First-principles data

Formula; Space group; System; Method; Remark; Solute–vacancy binding energy (positive = attractive) [eV]
V2N; P-31m; Re migration by the vacancy mechanism, on V's site, paired with a vacancy of V; PBEsol on r2SCAN geometries; not checked against measurements; 0.43
TiC (titanium carbide); Fm3̄m, cubic; iron diffusing by the vacancy mechanism, replacing carbon, with a carbon-site vacancy as its partner; RPBE on r2SCAN geometries; not checked against measurements; 0.12
TaN; P-6m2; Cd migration by the vacancy mechanism, on Ta's site, paired with a vacancy of Ta; DFT (r2SCAN); not checked against measurements; 0.90
TiSi2; Cmcm; Ir migration by the vacancy mechanism, on Ti's site, paired with a vacancy of Ti, axes a < c < b; PBEsol on r2SCAN geometries; not checked against measurements; 0.25
Nb4N3; I4/mmm; Fe migration by the vacancy mechanism, on Nb's site, paired with a vacancy of Nb; DFT (r2SCAN); not checked against measurements; 0.10
TiAl₃ (titanium trialuminide); I4/mmm, tetragonal; vanadium diffusing by the vacancy mechanism, V substituting for Al together with an Al vacancy as the initial state, whose lowest-energy solute-vacancy complex places V on an Ti site; PBEsol on r2SCAN geometries; "not checked against measurements; a lower, disordered structure isn't counted; the host rearranges differently round the pair and the lone vacancy"; 0.26
ScAl; Pm-3m; Ga migration by the vacancy mechanism, on Al's site, paired with a vacancy of Al; DFT (r2SCAN); not checked against measurements; 0.11
CNTi₂; I4₁/amd, tetragonal; niobium diffusing by the vacancy mechanism, atomically ordered alloy, impurity substituting for titanium and paired with a vacant titanium site; DFT (r2SCAN); not checked against measurements; 0.22
RhSi; Pnma; In migration by the vacancy mechanism, on Si's site, paired with a vacancy of Si, axes b < a < c; DFT (r2SCAN); not checked against measurements; 0.42
NbC (niobium carbide); Fm3̄m, cubic; lithium diffusing by the vacancy mechanism, replacing niobium, with a niobium-site vacancy as its partner; PBEsol on r2SCAN geometries; "not checked against measurements; the ideal crystal is unstable in this method; may not be converged with the cell's size"; -0.26
Mo₃Si (trimolybdenum silicide); Pm3̄n, cubic; sodium diffusing by the vacancy mechanism, replacing molybdenum, with a molybdenum-site vacancy as its partner; RPBE on r2SCAN geometries; not checked against measurements; 1.10
AlOs; Pm3̄m, cubic; ruthenium diffusing by the vacancy mechanism, replacing aluminum, with an aluminum-site vacancy as its partner; DFT (r2SCAN); "not checked against measurements; in the lowest pair an atom of Os has filled the Al vacancy and left its own site empty"; 0.56
Ni₂Si (dinickel silicide); Pnma, orthorhombic; iridium diffusing by the vacancy mechanism, replacing nickel, paired with a nickel vacancy, b the shortest and c the longest axis; DFT (r2SCAN); not checked against measurements; 0.24
Ta2N; P-31m; Cd migration by the vacancy mechanism, on Ta's site, paired with a vacancy of Ta; optB86b-vdW on r2SCAN geometries; not checked against measurements; 0.47
IrO₂ (iridium oxide); P4₂/mnm, tetragonal; calcium diffusing by the vacancy mechanism, replacing iridium, with an iridium-site vacancy as its partner; optB86b-vdW on r2SCAN geometries; "not checked against measurements; a structure wasn't relaxed in its final electronic state"; 0.08
NbSi₂ (niobium disilicide); P6₂22, hexagonal; copper diffusing by the vacancy mechanism, replacing niobium, with a niobium-site vacancy as its partner; PBEsol on r2SCAN geometries; not checked against measurements; 0.10
IrAl; Pm-3m; Re migration by the vacancy mechanism, on Ir's site, paired with a vacancy of Ir; RPBE on r2SCAN geometries; "not checked against measurements; may not be converged with the cell's size"; -0.17
AuAl₂ (purple plague); Fm3̄m, cubic; vanadium diffusing by the vacancy mechanism, replacing aluminum, with an aluminum-site vacancy as its partner; optB86b-vdW on r2SCAN geometries; not checked against measurements; 0.32
W₂C (ditungsten carbide); P3̄1m, trigonal; indium diffusing by the vacancy mechanism, replacing tungsten, with a tungsten-site vacancy as its partner; optB86b-vdW on r2SCAN geometries; "not checked against measurements; the host rearranges differently round the pair and the lone vacancy"; 0.92
Ta₂C (tantalum hemicarbide); P3̄m1, trigonal; scandium diffusing by the vacancy mechanism, replacing tantalum, with a tantalum-site vacancy as its partner; DFT (r2SCAN); not checked against measurements; 0.42
Ni2Al3; P-3m1; Rh migration by the vacancy mechanism, on Al's site, paired with a vacancy of Al; optB86b-vdW on r2SCAN geometries; "not checked against measurements; the host rearranges differently round the pair and the lone vacancy; in the lowest pair an atom of Ni has filled the Al vacancy and left its own site empty"; 0.46
MoN (molybdenum mononitride); Pnma, orthorhombic; platinum diffusing by the vacancy mechanism, on the Mo site, paired with a V_Mo, axes b < c < a; PBEsol on r2SCAN geometries; "not checked against measurements; the perfect host can distort, which makes this less sure; a structure wasn't relaxed in its final electronic state"; 0.66
Ni₃Si (trinickel silicide); Pm3̄m, cubic; chromium diffusing by the vacancy mechanism, replacing nickel, with a nickel-site vacancy as its partner; optB86b-vdW on r2SCAN geometries; not checked against measurements; 0.00
Al₃Ru₂; I4/mmm, tetragonal; sodium diffusing by the vacancy mechanism, replacing aluminum, with an aluminum-site vacancy as its partner; DFT (r2SCAN); not checked against measurements; 0.33